Simulation summary

1. triclinic NiAsO<sub>3</sub> (P1): the RPA on the spins' coupling (on r2SCAN+U's orbitals) RPA energy gain of ferromagnetic over antiparallel alignment -6 meV per magnetic atom
2. NaV2O4 (C2/c): the RPA on the spins' coupling (on r2SCAN+U's orbitals) (remark: too small to rank the orders) RPA energy gain of ferromagnetic over antiparallel alignment 0.0 meV per magnetic atom
3. trigonal MnCr<sub>2</sub>O<sub>8</sub> (P-3): the RPA on the spins' coupling (on r2SCAN+U's orbitals) (remark: too small to rank the orders) RPA energy gain of ferromagnetic over antiparallel alignment 0.0 meV per magnetic atom
4. orthorhombic MgV<sub>2</sub>O<sub>5</sub> (Cmcm): the RPA on the spins' coupling (on r2SCAN+U's orbitals) RPA energy gain of ferromagnetic over antiparallel alignment -7 meV per magnetic atom
5. monoclinic MnSe<sub>2</sub>O<sub>5</sub> (C2/c): the RPA on the spins' coupling (on r2SCAN+U's orbitals) (remark: too small to rank the orders) RPA energy gain of ferromagnetic over antiparallel alignment -2 meV per magnetic atom
6. monoclinic Mn<sub>3</sub>Ga<sub>2</sub>O<sub>8</sub> (C2/m): the RPA on the spins' coupling (on r2SCAN+U's orbitals) (remark: too small to rank the orders) RPA energy gain of ferromagnetic over antiparallel alignment -5 meV per magnetic atom
7. orthorhombic MnSeO<sub>4</sub> (Cmcm): the RPA on the spins' coupling (on r2SCAN+U's orbitals) RPA energy gain of ferromagnetic over antiparallel alignment -6 meV per magnetic atom
8. cubic MgMo<sub>2</sub>O<sub>4</sub> (Fd-3m): the RPA on the spins' coupling (on r2SCAN+U's orbitals) RPA energy gain of ferromagnetic over antiparallel alignment -328 meV per magnetic atom
9. zinc-blende CoO (F-43m): the RPA on the spins' coupling (on r2SCAN+U's orbitals) RPA energy gain of ferromagnetic over antiparallel alignment -102 meV per magnetic atom, RPA cation–anion–cation exchange constant -12.7 meV
10. CuVF6 (P-1): the RPA on the spins' coupling (on r2SCAN+U's orbitals) RPA energy gain of ferromagnetic over antiparallel alignment -7 meV per magnetic atom
11. Mn3Sb5O9I3 (P-1): the RPA on the spins' coupling (on r2SCAN+U's orbitals) RPA energy gain of ferromagnetic over antiparallel alignment -7 meV per magnetic atom
12. olivine LiMnAsO<sub>4</sub>: the RPA on the spins' coupling (on r2SCAN+U's orbitals) RPA energy gain of ferromagnetic over antiparallel alignment -11 meV per magnetic atom, RPA cation–anion–cation exchange constant -2.8 meV